Task: estimate the r2SCAN-D4/SMD//B3LYP-D4 with no outer waters result for the aqueous conversion of [MoO2(C6H5O2)(OH)(H2O)] (distorted octahedral, singlet, ligand bound by 1 phenolic O and 1 phenolic OH, protonated at coordinated phenolic O) to [MoO2(C6H5O2)(OH)(H2O)2] (octahedral, singlet, ligand bound by 1 phenolic O, protonated at phenolic O) (balanced by liquid water; ligand, in any protonation state: catecholate) (remark: not checked against measurements).
Answer: Gibbs energy change under standard-state conditions at 25 °C 15.7 kJ mol⁻¹

Q: What does PBE0-D3(BJ)/SMD//B3LYP-D4 with no outer waters give for the aqueous conversion of [Ru(C2H5O7P2)(H2O)4] (octahedral, doublet, ligand bound by 2 phosphoryl O, protonated at alcohol O and phosphoryl O) to [Ru(C2H5O7P2)(H2O)4] (octahedral, doublet, ligand bound by 1 alcohol O and 1 phosphoryl O, protonated at phosphoryl O ×2) (ligand, in any protonation state: 1-hydroxyethane-1,1-diphosphonate) (remark: not checked against measurements)?
A: The Gibbs energy change under standard-state conditions at 25 °C is -4.7 kJ mol⁻¹.

Q: What does ωB97M-V/SMD//B3LYP-D4 with no outer waters give for the aqueous conversion of [CoCl3(H2O)3]⁻ (distorted octahedral, quartet) to [CoCl3(H2O)2]⁻ (trigonal bipyramidal, quartet) (balanced by liquid water) (remark: not checked against measurements)?
A: The Gibbs energy change under standard-state conditions at 25 °C is 4.8 kJ mol⁻¹.

Q: What does ωB97M-V/SMD//B3LYP-D4 with no outer waters give for the aqueous conversion of [Cu(NH3)(OH)(H2O)3]⁺ (square pyramidal, doublet) to [Cu(NH3)(OH)(H2O)4]⁺ (octahedral, doublet) (balanced by liquid water) (remark: not checked against measurements)?
A: The Gibbs energy change under standard-state conditions at 25 °C is 6.3 kJ mol⁻¹.

Task: estimate the PBE0-D3(BJ)/SMD//B3LYP-D4 with no outer waters result for the aqueous conversion of [Cd(HO2)(H2O)5]⁺ (octahedral, singlet, ligand bound by 1 O, protonated at O) to [Cd(H2O2)(OH)(H2O)4]⁺ (octahedral, singlet, ligand bound by 1 OH, protonated at O and coordinated O) (balanced by liquid water; ligand, in any protonation state: peroxide) (remark: not checked against measurements; a structure keeps a stray imaginary mode).
Answer: Gibbs energy change under standard-state conditions at 25 °C -4.3 kJ mol⁻¹

Task: estimate the LC-ωPBE-D3(BJ)/SMD//B3LYP-D4 with no outer waters result for the aqueous conversion of [MnF(OH)(H2O)4] (octahedral, sextet) to [MnF(OH)(H2O)3] (trigonal bipyramidal, sextet) (balanced by liquid water) (remark: not checked against measurements).
Answer: Gibbs energy change under standard-state conditions at 25 °C -11.5 kJ mol⁻¹

Task: estimate the PBE0-D3(BJ)/SMD//B3LYP-D4 with no outer waters result for the aqueous conversion of [InCl4(H2O)2]⁻ (distorted octahedral, singlet) to [InCl4]⁻ (tetrahedral, singlet) (balanced by liquid water) (remark: not checked against measurements).
Answer: Gibbs energy change under standard-state conditions at 25 °C -23.5 kJ mol⁻¹

Task: estimate the PBE0-D3(BJ)/SMD//B3LYP-D4 with no outer waters result for the aqueous conversion of [B(HO2)(OH)3]⁻ (tetrahedral, singlet, ligand bound by 1 O, protonated at O) to [BO(HO2)(OH)]⁻ (trigonal planar, singlet, ligand bound by 1 O, protonated at O) (balanced by liquid water; ligand, in any protonation state: peroxide) (remark: not checked against measurements).
Answer: Gibbs energy change under standard-state conditions at 25 °C 15.6 kJ mol⁻¹

Task: estimate the r2SCAN-D4/SMD//B3LYP-D4 with no outer waters result for the aqueous conversion of [Cu(C5H5N)(H2O)2]⁺ (distorted T-shaped, singlet, ligand bound by 1 ring N) to [Cu(C5H5N)(H2O)]⁺ (linear, singlet, ligand bound by 1 ring N) (balanced by liquid water; ligand, in any protonation state: pyridine) (remark: not checked against measurements).
Answer: Gibbs energy change under standard-state conditions at 25 °C 1.0 kJ mol⁻¹

Task: estimate the PBE0-D3(BJ)/SMD//B3LYP-D4 with no outer waters result for the aqueous conversion of [WO3(C6H4O2)(H2O)]²⁻ (distorted octahedral, singlet, ligand bound by 2 phenolic O) to [WO3(C6H4O2)]²⁻ (trigonal bipyramidal, singlet, ligand bound by 2 phenolic O) (balanced by liquid water; ligand, in any protonation state: catecholate) (remark: not checked against measurements).
Answer: Gibbs energy change under standard-state conditions at 25 °C -13.8 kJ mol⁻¹

Q: What does PBE0-D3(BJ)/SMD//B3LYP-D4 with no outer waters give for the aqueous conversion of [Co(C2F3O2)(H2O)5]⁺ (octahedral, quartet, ligand bound by 1 carboxyl O) to [Co(C2F3O2)(H2O)4]⁺ (octahedral, quartet, ligand bound by 2 carboxyl O) (balanced by liquid water; ligand, in any protonation state: trifluoroacetate) (remark: not checked against measurements)?
A: The Gibbs energy change under standard-state conditions at 25 °C is 9.2 kJ mol⁻¹.

Q: What does ωB97M-V/SMD//B3LYP-D4 with no outer waters give for the aqueous conversion of [Ce(NH3)(H2O)8]³⁺ (tricapped trigonal prismatic, doublet) to [Ce(NH3)(H2O)6]³⁺ (capped octahedral, doublet) (balanced by liquid water) (remark: not checked against measurements)?
A: The Gibbs energy change under standard-state conditions at 25 °C is 8.4 kJ mol⁻¹.

Q: What does PBE0-D3(BJ)/SMD//B3LYP-D4 with no outer waters give for the aqueous conversion of [Hf(C2H5NO2)(OH)4(H2O)] (distorted octahedral, singlet, ligand bound by 1 carboxyl O, protonated at amine N) to [Hf(C2H4NO2)(OH)3(H2O)2] (pentagonal bipyramidal, singlet, ligand bound by 1 amine N and 1 carboxyl O) (balanced by liquid water; ligand, in any protonation state: glycinate) (remark: not checked against measurements)?
A: The Gibbs energy change under standard-state conditions at 25 °C is 10.1 kJ mol⁻¹.

Task: estimate the ωB97M-V/SMD//B3LYP-D4 with 12 explicit outer waters and a learned potential's vibrations result for the aqueous conversion of [TaO(C3H7NO2)(OH)3(H2O)] (octahedral, singlet, ligand bound by 1 carboxyl O, protonated at amine N) to [TaO(C3H6NO2)(OH)2(H2O)] (octahedral, singlet, ligand bound by 1 amine N and 1 carboxyl O) (balanced by liquid water; ligand, in any protonation state: L-alaninate) (remark: not checked against measurements; unsure by about 10 kJ/mol).
Answer: Gibbs energy change under standard-state conditions at 25 °C 9.0 kJ mol⁻¹

Q: What does r2SCAN-D4/SMD//B3LYP-D4 with no outer waters give for the aqueous conversion of [B(C2H4NO2)(OH)2] (tetrahedral, singlet, ligand bound by 1 amine N and 1 carboxyl O) to [B(C2H5NO2)(OH)3] (tetrahedral, singlet, ligand bound by 1 carboxyl O, protonated at amine N) (balanced by liquid water; ligand, in any protonation state: glycinate) (remark: not checked against measurements)?
A: The Gibbs energy change under standard-state conditions at 25 °C is 18.4 kJ mol⁻¹.

Q: What does ωB97M-V/SMD//B3LYP-D4 with 12 explicit outer waters and a learned potential's vibrations give for the aqueous conversion of [Hf(C2H5NO2)(OH)2(H2O)3]²⁺ (pentagonal bipyramidal, singlet, ligand bound by 2 carboxyl O, protonated at amine N) to [Hf(C2H5NO2)(OH)2(H2O)4]²⁺ (capped octahedral, singlet, ligand bound by 1 carboxyl O, protonated at amine N) (balanced by liquid water; ligand, in any protonation state: glycinate) (remark: not checked against measurements; unsure by about 10 kJ/mol)?
A: The Gibbs energy change under standard-state conditions at 25 °C is 16.0 kJ mol⁻¹.

Task: estimate the ωB97M-V/SMD//B3LYP-D4 with no outer waters result for the aqueous conversion of [Mn(C4H4O6)(H2O)3] (octahedral, sextet, ligand bound by 1 alcohol OH and 2 carboxyl O, protonated at alcohol O and coordinated alcohol O) to [Mn(C4H4O6)(H2O)4] (octahedral, sextet, ligand bound by 2 carboxyl O, protonated at alcohol O ×2) (balanced by liquid water; ligand, in any protonation state: L-tartrate) (remark: not checked against measurements).
Answer: Gibbs energy change under standard-state conditions at 25 °C 6.9 kJ mol⁻¹

Q: What does LC-ωPBE-D3(BJ)/SMD//B3LYP-D4 with no outer waters give for the aqueous conversion of [TaO(C4H5O4)(OH)2(H2O)2] (distorted octahedral, singlet, ligand bound by 1 carboxyl O, protonated at carboxyl O) to [Ta(C4H4O4)(OH)3(H2O)] (octahedral, singlet, ligand bound by 2 carboxyl O) (balanced by liquid water; ligand, in any protonation state: succinate) (remark: not checked against measurements)?
A: The Gibbs energy change under standard-state conditions at 25 °C is -3.2 kJ mol⁻¹.

Q: What does ωB97M-V/SMD//B3LYP-D4 with 12 explicit outer waters and a learned potential's vibrations give for the aqueous conversion of [Sc(NH3)(H2O)7]³⁺ (square antiprismatic, singlet) to [Sc(NH3)(H2O)6]³⁺ (capped octahedral, singlet) (balanced by liquid water) (remark: not checked against measurements; unsure by about 10 kJ/mol)?
A: The Gibbs energy change under standard-state conditions at 25 °C is 11.0 kJ mol⁻¹.

Task: estimate the LC-ωPBE-D3(BJ)/SMD//B3LYP-D4 with no outer waters result for the aqueous conversion of [WO2(OH)(H2O)3]⁺ (distorted octahedral, singlet) to [WO(OH)3(H2O)2]⁺ (octahedral, singlet) (balanced by liquid water) (remark: not checked against measurements).
Answer: Gibbs energy change under standard-state conditions at 25 °C -3.4 kJ mol⁻¹

Q: What does r2SCAN-D4/SMD//B3LYP-D4 with no outer waters give for the aqueous conversion of [Sc(SO4)(H2O)5]⁺ (pentagonal bipyramidal, singlet, ligand bound by 2 sulfuryl O) to [Sc(SO4)(H2O)7]⁺ (square antiprismatic, singlet, ligand bound by 1 sulfuryl O) (balanced by liquid water; ligand, in any protonation state: sulfate) (remark: not checked against measurements)?
A: The Gibbs energy change under standard-state conditions at 25 °C is 23.9 kJ mol⁻¹.

Q: What does PBE0-D3(BJ)/SMD//B3LYP-D4 with no outer waters give for the aqueous conversion of [SnCl2(H2O)2] (seesaw, singlet) to [SnCl2(H2O)] (trigonal pyramidal, singlet) (balanced by liquid water) (remark: not checked against measurements)?
A: The Gibbs energy change under standard-state conditions at 25 °C is -3.5 kJ mol⁻¹.

Task: estimate the ωB97M-V/SMD//B3LYP-D4 with 12 explicit outer waters and a learned potential's vibrations result for the aqueous conversion of [Fe(OH)3(H2O)]⁻ (tetrahedral, quintet) to [Fe(OH)3(H2O)2]⁻ (trigonal bipyramidal, quintet) (balanced by liquid water) (remark: not checked against measurements; unsure by about 10 kJ/mol).
Answer: Gibbs energy change under standard-state conditions at 25 °C 7.0 kJ mol⁻¹

Task: estimate the PBE0-D3(BJ)/SMD//B3LYP-D4 with no outer waters result for the aqueous conversion of [Ga(C6H5O7)(OH)(H2O)2]⁻ (octahedral, singlet, ligand bound by 1 alcohol O and 2 carboxyl O, protonated at carboxyl O) to [Ga(C6H6O7)(OH)2]⁻ (tetrahedral, singlet, ligand bound by 1 alcohol O and 1 carboxyl O, protonated at carboxyl O ×2) (balanced by liquid water; ligand, in any protonation state: citrate) (remark: not checked against measurements).
Answer: Gibbs energy change under standard-state conditions at 25 °C 2.4 kJ mol⁻¹